Computed values

Crystal; Symmetry; Theory; Result
Eu4PdPt3; Pmm2; r2SCAN; "average Bader volume of Eu 19.9 Å³; average Bader volume of Pd 27.2 Å³; average Bader volume of Pt 29.3 Å³"
MgPdPtAu; Pmmm; r2SCAN; DOS at E_F with SOC 0.54 per eV per atom
ZrGa2; Imma; r2SCAN; "unscreened intraband plasma energy 2.78 eV; minimum unscreened ħω_p over polarizations 2.61 eV; lowest-energy plasmon 15.50 eV; solar absorptance of an opaque sample 44 %; visible light transmittance of a 10 nm film 20 %; hyperbolic spectral bandwidth Δ(ħω) 0.00 eV"
LaAu2Zn4; P42/mnm; r2SCAN; "abs. cross section per particle volume (small sphere in water, 400–700 nm) 15 μm²/μm³; abs. cross section per particle volume (small sphere in water, 700–1350 nm) 4.2 μm²/μm³"
AgZn14Al; Amm2; r2SCAN; ρλ along the worst axis 13.3 ×10⁻¹⁶ Ω m²
BaSc2S4; Pnma; r2SCAN; "average Bader volume of Ba 24.7 Å³; average Bader volume of Sc 10.4 Å³; average Bader volume of S 28.6 Å³"
silicon diselenide (SiSe2); P2_1/c; r2SCAN+rVV10; "B/G 1.86; longitudinal sound velocity 2.63 km s⁻¹; sound velocity v_T (shear mode) 1.47 km s⁻¹; Debye-averaged speed of sound 1.64 km s⁻¹; Debye temperature T_D 163 K; theoretical minimum κ_L 0.34 W/(m K)"
Cs2KMn2Cl7; I4/mmm; r2SCAN+U+rVV10 shifted to the HSE06 gap; "direct absorption onset at α = 1 μm⁻¹ 5.61 eV; calculated onset–gap separation (E_onset − E_gap) 0.15 eV; direct absorption onset at α = 10 μm⁻¹ 5.75 eV; direct-transition absorption coefficient α(589 nm) 0.00 per μm; ideal solar cell efficiency for a 0.5 μm thick absorber with direct absorption only 0.0 %"
TaCoRu; P63/mmc; r2SCAN; "occupation n_5d per Ta atom 3.9; tantalum 5d band centre (filled states only, Fermi level at zero) -2.97 eV; occupation n_3d per Co atom 7.9; cobalt 3d band centre (filled states only, Fermi level at zero) -1.87 eV; occupation n_4d per Ru atom 7.3; ruthenium 4d band centre (filled states only, Fermi level at zero) -2.82 eV"
CaCoZnGa2; P4/mmm; r2SCAN; "Curie temperature 332 K; mean-field transition temperature T_MF 455 K; Curie–Weiss temperature 455 K; bandwidth of the spin-wave dispersion 351 meV"
LaMn3Rh4O12; Im-3; r2SCAN+U; "mean-field transition temperature T_MF 26 K; Curie–Weiss temperature -50 K"
CaPt5Ga2; Immm; r2SCAN; "ε′(633 nm) 1.3; dielectric loss factor ε″ at 633 nm wavelength 25"
ErNi2Si2; I4/mmm; r2SCAN; "ε′(633 nm) -2.0; dielectric loss factor ε″ at 633 nm wavelength 9.8"
EuYbHg2Bi4; I4mm; r2SCAN+rVV10; DOS at E_F with SOC 0.59 per eV per atom
C15H15NO3; P2_1; r2SCAN+rVV10 shifted to the HSE06 gap; "long-wavelength refractive index 1.67; optical dielectric constant 2.80; refractive index n (λ = 589 nm) 1.70; long-wavelength birefringence 0.113; birefringence at 589 nm 0.127; Abbe number (ν_d) 38"
ScZr5Rh6; Cmmm; r2SCAN; "unscreened intraband plasma energy 5.73 eV; minimum unscreened ħω_p over polarizations 5.42 eV; lowest-energy plasmon 11.37 eV; Q_LSP (−ε′/ε″) at 633 nm 0.21; solar absorptance of an opaque sample 40 %; visible light transmittance of a 10 nm film 43 %"